With optB88-vdW//rev-vdW-DF2, we obtain for Al(N(CH3)2)2F on the Al termination of Ni2Al3(10-11) (remark: the same calculation in rev-vdW-DF2 missed its lab check) an adsorbate binding energy (negative = attractive) of -3.44 eV and a formation energy (reference states: Al(s), CH4(g), NH3(g), HF(g), H2(g)) of -1.81 eV.
With ωB97X-D3(BJ), we obtain for the transition state of the gas-phase protolysis TaBr5 + CH3SH → Ta(CH3S)Br4 + HBr (singlet path) a r_H–Br (forming bond) of 1.51 Å and a Mayer bond index for the forming H-Br bond of 0.73.
Calculations on the ligand transfer O* + SiF4 → O-SiF3* + F*, which hands F to a top Mg atom (originally bonded to 5 O) on bare MgO(100) (1.41 nm² cell) with rev-vdW-DF2//r2SCAN+rVV10 (remark: not checked against measurements; a higher saddle may lie on the way; a lower path may exist; includes a rearrangement of the surface; the saddle covers only a later part of the step; the saddle covers only part of the step; the saddle may be that of another motion) yield a transition-state energy relative to the final state, ETS − EFS of 0.00 eV.
Calculations on B on Ge's site with added H near the interface of GeO2 on Ge(001) (3.6 Å into the Ge from interface 1) with HISS (remark: one site in one model; not checked against measurements) yield a defect passivation energy with chemical potentials set by H2 molecules (Fermi energy at Ge midgap, negative if exothermic) of 0.46 eV.
With HSE06-D3(BJ)//r2SCAN+rVV10, we obtain for a neutral Sb atom on N's site in bare GaN(11-20) surface (1.14 nm² cell) (remark: r2SCAN+rVV10 missed its lab check) a segregation energy from the fifth atomic layer to the top atomic layer (negative if favourable) of -5.72 eV and a segregation energy E(L4) − E(L5) of -0.13 eV.
With harmonic transition-state theory on optB88-vdW//rev-vdW-DF2, we obtain for the reaction IrCp(CO)2* + O* → Ir(cyclo[CCHCHCHCH])(CO)2* + OH* on Ir(100) (remark: the same calculation in rev-vdW-DF2 missed its lab check on barriers; an adsorbate's ring lies on the surface, and has nearly left its metal) a 200 °C forward rate constant per site at unit coverages, log10(k/s⁻¹) of -2.1, a 300 °C forward rate constant per site at unit coverages, log10(k/s⁻¹) of 0.6, a 400 °C forward rate constant per site at unit coverages, log10(k/s⁻¹) of 2.4 and a log10 of the backward rate constant in site⁻¹ s⁻¹ at 300 °C and unit coverages of -5.1.
With HSE06 on r2SCAN geometries, we obtain for an O atom (bonded to 4 In; 3.57 Å from the defect) at an O vacancy with one H 2.6 Å away (charge -1; as H on metal; the missing O was bonded to 3 In; the metals nearest to the vacant site are In at 1.9 Å, In at 2.2 Å, In at 2.3 Å, In at 2.9 Å and Zn at 3.2 Å) in amorphous In-Ga-Zn-O (In:Ga:Zn = 10:1:1) (remark: such values missed their lab check; a learned potential made the glass; it may ionize in a larger cell; metals trap two of the electrons, and in HSE06 such forms are almost never as stable as charge +1) a ¹⁷O quadrupolar coupling constant C_Q of 1.27 MHz.
With RPBE//r2SCAN+rVV10, we obtain for initially clean Nb(110) after adsorption of 6.5 I atoms per nm² (0.92 nm² cell) (remark: r2SCAN+rVV10 missed its lab check on level shifts) an electron work function of 3.65 eV and a Φ(modified) − Φ(unmodified) of -0.73 eV.
Calculations on gaseous HfF(NMe2)3 (name: tris(dimethylamido)fluorohafnium) with binary-encounter-Bethe (BEB) theory on G0W0 levels//ωB97X-D3(BJ) (remark: not checked against measurements) yield a Maxwellian electron-impact ionization rate coefficient at Te = 2 eV of 1.1e-15 m³/s, a Maxwellian electron-impact ionization rate coefficient at Te = 3 eV of 7.4e-15 m³/s, a Maxwellian electron-impact ionization rate coefficient at Te = 5 eV of 4.4e-14 m³/s and a Maxwellian electron-impact ionization rate coefficient at Te = 10 eV of 2.2e-13 m³/s.
Calculations on lanthanum at the Σ7 (321)[-111] symmetric tilt grain boundary in body-centered cubic molybdenum (one solute atom per 0.93 nm²) with DFT (r2SCAN) (remark: only its sign was checked against measurements) yield a change in Griffith work of interfacial separation per solute atom (Rice-Wang, negative if embrittling), solute kept at the site where cleavage finds it of -1.95 eV and a change in work of separation per area, solute retained at the site exposed by cleavage of -0.34 J/m².
Calculations on the dissociation of adsorbed (CH3)2NNH2 to adsorbed CH3N(CH2)NH2 and H on Ru(0001) with 2.5 preadsorbed acetylacetonate ligands per nm² (1.59 nm² cell, acac: acetylacetonate) with harmonic transition-state theory on RPBE//rev-vdW-DF2 (remark: may be too fast, as any rise to the separated fragments isn't counted) yield a decadic logarithm of the forward rate coefficient in s⁻¹ at 200 °C of 6.3, a decadic logarithm of the forward rate coefficient in s⁻¹ at 300 °C of 7.5 and a decadic logarithm of the forward rate coefficient in s⁻¹ at 400 °C of 8.3.
With DFT (r2SCAN), we obtain for Bi at the Σ13 (431)[-111] symmetric tilt grain boundary in fcc Cu (substituting on the most open Cu site, one solute atom per 0.98 nm²) (remark: this method missed its lab check) a solute segregation energy, referenced to a substitutional site in bulk Cu (negative values favour segregation) of -1.47 eV.
With HSE06 on r2SCAN geometries, we obtain for an O atom (bonded to 4 In at 2.07 to 2.38 Å) in amorphous In-Ga oxide (In:Ga = 1:1) (defect-free, quenched sample 5) (remark: such values missed their lab check; a learned potential made the glass) a ¹⁷O quadrupolar coupling constant C_Q of -2.30 MHz.
Calculations on an In atom (with a share of the trapped electrons; neighbours O at 2.09, 2.20 and 2.21 Å; nearest metal In at 2.80 Å; 2.71 Å from the defect) at interstitial H (charge -1; as a hydroxyl; nearest metals Ga at 2.3 Å, Ga at 2.6 Å, In at 2.7 Å, Ga at 2.8 Å and Ga at 3.1 Å) in amorphous In-Ga oxide (In:Ga = 1:5) with HSE06 on r2SCAN geometries (remark: such values missed their lab check, which had only other elements; a learned potential made the glass; metals trap two of the electrons, and in HSE06 such forms are almost never as stable as charge +1) yield a ¹¹⁵In NMR quadrupolar coupling parameter C_Q of -326 MHz and an EFG asymmetry parameter η of 0.30.
With DFT (r2SCAN), we obtain for the (Si_Y + V_O) complex in cubic yttrium oxide in Ia-3, no. 206 (charge -3, on the Y site with 6 O at 2.25 to 2.33 Å) (remark: such values missed their lab check, which had only other elements) an Y 3d EB(defective) − EB(pristine) in the initial-state picture for an atom 2.9 Å from the defect centre of -0.58 eV, an initial-state Y 3d BE shift vs. pristine bulk (one atom at 3.0 Å from the defect center, lower-valued of 2 distinct environments there) of -0.81 eV, an initial-state ΔEB(Y 3d) w.r.t. perfect crystal (one atom at r = 3.0 Å from defect center, higher-valued of 2 site types at this r) of -0.74 eV, an initial-state Y 3d BE shift vs. pristine bulk (one atom at 3.5 Å from the defect center, lower-valued of 2 distinct environments there) of -0.66 eV, an initial-state ΔEB(Y 3d) w.r.t. perfect crystal (one atom at r = 3.5 Å from defect center, higher-valued of 2 site types at this r) of -0.58 eV and an Y 3d EB(defective) − EB(pristine) in the initial-state picture for an atom 4.1 Å from the defect centre of -1.07 eV.
With DFT (r2SCAN), we obtain for the (Si_Hf + V_O) complex in hafnium silicate in I41/amd, no. 141 (charge -2) a Bader charge on a single Si atom at 1.2 Å from the defect centre of 1.71 e, a Bader charge of one O atom 2.3 Å from the defect center (lower value of the 2 types at that distance) of -1.59 e, a Bader charge on a single O atom at 2.3 Å from the defect centre, the higher of 2 distinct values there of -1.49 e, a Bader charge on a single O atom at 2.5 Å from the defect centre of -1.49 e, a Bader charge on a single Si atom at 2.5 Å from the defect centre of 1.88 e and a Bader charge on a single O atom at 2.6 Å from the defect centre of -1.48 e.
Calculations on the (Y_Zr + H_i) complex in monoclinic zirconia (charge -1, spin 1/2, about C1 symmetry, nucleus: Zr with 7 O at 2.08 to 2.26 Å, 3.24 Å from the atom with the most spin) with r2SCAN on HSE06 geometries (remark: hardly checked against measurements for such a metal; this charge is never the stable one; the orbital term is left out, and may be large; the isotropic part lacks core polarization; in a test radical the isotropic part was over 25% off the all-electron value) yield a ⁹¹Zr anisotropic hyperfine coupling constant b (A∥ = a + 2b) of -5.75 MHz.
With ωB97M-V//r2SCAN+rVV10, we obtain for the reaction Si(acnac)* + Hacnac(g) → Si(acnac)2* + H* (on O) (acnac = 4-iminopent-2-en-2-olate) at a top Si atom (originally bonded to 4 O) on amorphous SiO2 with 1.4 free OH groups per square nanometre (1.45 nm² cell) (remark: not checked against measurements; a state may be metastable; another Si also takes a fifth neighbour, which the equation doesn't show; one patch of a glass that a learned potential made; the site is in a strained three-membered ring; the surface is metastable, as it has a lower form) a reaction energy of ligand uptake of -0.59 eV.
With LAK on r2SCAN geometries, we obtain for 0.781 at.% Mg-substituted Ge (Fd-3m, impurity density 3.4×10²⁰ cm⁻³) (periodic array of neutral dopants, at the undoped r2SCAN lattice, no spin-orbit coupling, conduction band edge taken at L) (remark: not checked against measurements) an energy of the Γ valley above the CBM (undoped) of 0.032 eV, a shift of the Γ-point conduction band valley relative to EC after doping of -0.004 eV, a position of the conduction band's Δ minimum (k = 0.81 ΓX) with respect to Ec before doping of 0.300 eV and a (EΔ − Ec)_doped − (EΔ − Ec)_undoped for the conduction valley at k = 0.81 ΓX of -0.002 eV.
Calculations on Cr on Au's site in AuAl2 in Fm-3m with optB86b-vdW on r2SCAN geometries (remark: not checked against measurements) yield a dissolution energy of Cr with elemental bulk Cr and Au as reference states of 3.01 eV.
With RPBE on rescaled r2SCAN geometries, we obtain for a free-standing wire, 2.1 nm across and running along [100], of PtAl intermetallic in P213, no. 198 (116 atoms per repeat, as Al58Pt58) a N(EF) of 0.361 states/(eV atom).
With r2SCAN on PBEsol geometries, we obtain for Y replacing Ta at a ⟨100⟩ dislocation of edge character in tantalum in Im-3m, no. 229 (Burgers vector ⟨100⟩, line along ⟨011⟩, glide plane (011), one defect per 9.3 Å of line) (remark: this method missed its lab check) a binding energy to the dislocation (positive = attractive) of 2.41 eV.
With HSE06 on r2SCAN geometries, we obtain for a recoiling Ga atom in GaP in F-43m (bonded to 4 P, 144-atom cell at 0 K, kicked along [-1 -0.72 0.65], 11° from pointing at a bonded neighbour, on a line that passes 0.5 Å from the P atom 2.3 Å ahead, one trajectory after a recoil of 17.2 eV) (remark: not checked against measurements) a total formation energy of the relaxed residual defects of 3.08 eV.
With DFT (r2SCAN), we obtain for diffusion of the interstitial F along the Σ5 (210)[001] symmetric tilt grain boundary in L12 Al3Sc (remark: not checked against measurements; some host atoms leave their sites in the lowest form) an energy of the defect at the boundary minus that of the same defect in bulk Al3Sc of -1.06 eV.
With rev-vdW-DF2 on r2SCAN+rVV10 geometries, we obtain for one Xe atom in amorphous Si:H at 10 at.% H concentration (cell composition H12Si108) (at one cell's bottleneck, in a ring of 12 Si atoms, centred 2.44 Å from the nearest atom of the undisturbed glass, closest contact Xe to Si 2.78 Å) (remark: not checked against measurements; a learned potential made the glass; one of the path's saddles is unconfirmed, so the barrier may be too low; a lower path may be missing) an energy barrier for permeation from the gas phase to the highest saddle point on the most favourable path through the glass of 5.78 eV and an ETS − E_min for diffusion (TS: highest point of the easiest path through the glass, min: lowest-energy site) of 6.01 eV.
Calculations on In on Ga's site next to Mn on Ga's site in wurtzite GaN in P63mc (charge 0, spin 2, about Cs symmetry, nucleus: Ga with 4 N at 1.92 to 1.96 Å, 3.22 Å from the atom with the most spin, mean of 2 alike) with PBEsol on HSE06 geometries (remark: the isotropic part lacks core polarization) yield a Fermi contact term for ⁶⁹Ga of 19.3 MHz and a b(⁶⁹Ga) (axial hf term, A∥ = a + 2b) of 1.15 MHz.
With hybrid DFT (HSE06), we obtain for the Na_Ga defect in zinc-blende gallium arsenide (charge -1, spin 1/2, about C3v symmetry, nucleus: As with 3 Ga at 2.44 Å and 1 Na at 2.68 Å, with the most spin) (remark: rough, as it's sensitive to the k-mesh) a quadrupole coupling constant e²qQ/h of ⁷⁵As of 81.0 MHz and an EFG asymmetry parameter η of 0.00.
With DFT (r2SCAN), we obtain for Mo replacing Si at the coincidence-lattice interface between Ru(0001) and Si-terminated CoSi2(111) (one solute atom per 0.86 nm², matched at 7:13 surface cells, rotated by 5.2°, Ru strained by 2% and 2%) (remark: not checked against measurements; an idealized interface, with no sites tried inside the Ru) a solute binding energy at the most stable site relative to a substitutional site in bulk CoSi2, negative if bound of 0.02 eV.
Calculations on the reaction Al(CH3)2Cl* → Al(CH3)Cl* + CH3* on Al-terminated Al3Ta(110) whose surface already holds 8.6 CH3O per nm² (1.4 nm² cell) with optB88-vdW//rev-vdW-DF2 (remark: the same calculation in rev-vdW-DF2 missed its lab check on clean surfaces' barriers; the layer has a lower arrangement that the search missed; the surface itself rearranges; the layer rearranges into a higher form than its reference, and a lower one may exist) yield an ETS relative to the gas-phase reactant of 0.86 eV.
Calculations on HfO2, tetragonal, S.G. P42/nmc, 12.5% of cation sites occupied by Ce (clamped to the polar phase's (001) plane at -2% biaxial strain, in its own lowest orientation, one quasi-random Hf28Ce4O64 cell) with HSE06 on r2SCAN+rVV10 geometries (remark: not checked against measurements; the tetragonal cell is distorted, and is tetragonal only on average) yield an offset of the highest occupied level from that of the polar Pca2_1 film, aligned at the anions of -0.07 eV and a CBO with respect to the polar Pca21 film, aligned at the anions of -0.18 eV.
With r2SCAN+rVV10 on rev-vdW-DF2 geometries, we obtain for an ordered monolayer of the amine C10H6F17N (R-NH2 → RNH2*, R = 1H,1H,2H,2H-perfluorodecyl) on uncovered (10-10) surface of hexagonal wurtzite-type ZnO (2.98 molecules per nm², 1 per cell) (remark: not checked against measurements) a reaction energy per molecule relative to the uncoated surface and gas-phase molecules (negative = favorable) of -2.39 eV.
Calculations on an ordered monolayer of the carboxylic acid C12H25NO2 (R-COOH → RCOO* + ½ H2, R = 11-aminoundecyl) on pristine Ag(111) (5.56 molecules per nm², 2 per cell) with optB88-vdW on rev-vdW-DF2 geometries (remark: not checked against measurements; noisy by about 0.05 eV) yield a bare-surface work function Φ0 of 4.79 eV.